Compound & Space group & Case & Functional & Remark & Result \\
\hline
amorphous gallium-zinc oxide (1:1 Ga:Zn) & - & O atom (bonded to 1 Ga and 2 Zn at 1.80 to 1.94 Å), undefected host, quenched structure no. 8 & r2SCAN with semicore states & such values missed their lab check; a learned potential made the glass & ¹⁷O quadrupolar coupling constant C_Q 4.09 MHz \\
HfZrO4 & Pc & C on O's site next to Si on Hf's site, polar orthorhombic phase, Hf and Zr in alternate (001) planes, charge +1, spin 1/2, on the O site with 2 Hf and 1 Zr at a mean 2.11 Å, about C1 symmetry, nucleus: Hf with 7 O at 2.09 to 2.24 Å, 3.11 Å from the atom with the most spin & DD-PBE0 on HSE06 geometries & - & Voronoi atomic spin population ρ 0.009 electrons \\
hafnium carbide & Fm3̄m & Na dissolved, rich limits from the elemental reference phases or the onset of spontaneous vacancy formation, neglecting secondary compound phases & optB86b-vdW on r2SCAN geometries & not checked against measurements & equilibrium E_a for interstitial diffusion from the ground-state site, Hf-rich 3.44 eV; equilibrium E_a for interstitial diffusion from the ground-state site, C-rich 4.86 eV \\
clean Pd(111) single-crystal surface & - & ordered monolayer of the thiol C10H5F17S (R-SH → RS* + ½ H2, R = 1H,1H,2H,2H-perfluorodecyl), packing density 3.81 molecules/nm², 1 per supercell & r2SCAN+rVV10 on rev-vdW-DF2 geometries & not checked against measurements; r2SCAN+rVV10's magnetism here may be an artefact & grafting energy per molecule from the vapour onto the ungrafted surface (favourable when negative) -2.53 eV; work function of the bare surface 5.35 eV \\
bare wurtzite ZnO(10-10) & - & ordered monolayer of the thiol C11H24OS (R-SH → RS* + H*, R = 11-hydroxyundecyl, H* on a surface anion), 3.98 molecules per nm², 2 per cell & rev-vdW-DF2 & - & number of gauche dihedrals in the tail chains 0 per cell; number of adsorbate–surface bonds averaged over the molecules 1.5 per molecule; average adsorbate–substrate bond length d(S–Zn) 2.34 Å \\
alpha-Al2O3 & R-3c & C on Al's site next to Zn on Al's site, charge +1, spin 1/2, about C1 symmetry, nucleus: O with 2 Al at 1.83 to 1.91 Å and 1 Zn at 1.94 Å, with the most spin & DD-PBE0 on HSE06 geometries & - & ¹⁷O A_iso -58.1 MHz; uniaxial hyperfine constant b of the oxygen-17 nucleus (A∥ = a + 2b) -128 MHz; electric quadrupole interaction constant eQV_zz/h of O-17 -14.2 MHz; Voronoi atomic spin population ρ 0.836 electrons \\
aqueous-phase [Ca(SO₄)(H₂O)₇] & - & square antiprismatic, singlet, ligand bound by 1 sulfuryl O; ligand, in any protonation state: sulfate & ωB97M-V/SMD//B3LYP-D4 with no outer waters & - & HOMO energy level (E_HOMO) -9.806 eV; LUMO energy level (E_LUMO, potentially a diffuse state) 0.448 eV; solvation energy from a continuum solvent model -324.3 kJ/mol; molecular electric dipole moment 27.39 D \\
amorphous mixed oxide of indium, gallium and zinc in the atomic proportions 1:4:1 & - & Ga atom (bonded to 4 O at 1.81 to 1.89 Å) (the 3rd highest in coupling of 4 such), undefected host, quenched structure no. 3 & r2SCAN with semicore states & such values missed their lab check; a learned potential made the glass & ⁷¹Ga quadrupolar coupling constant C_Q 14.9 MHz \\